First-principles data

ScF3(100) (6-fold coordinated site), ligand transfer F* + SiCl2(CH3)2 → Cl* + SiFCl(CH3)2, which hands Cl to a top Sc atom (originally bonded to 6 F), lateral cell area of 1.62 nm²
functional: rev-vdW-DF2//r2SCAN+rVV10
remark: not checked against measurements; other bonds change too
ΔE_reaction, most strongly bound state found to noninteracting products: 1.08 eV